r²SCAN gives a Be interstitial defect in tetragonal Cu8Si (#139) a relaxation volume of one Be interstitial of 14.0 Å³ and a net cell magnetic moment change ΔM for one added Be atom of 0.00 μ_B.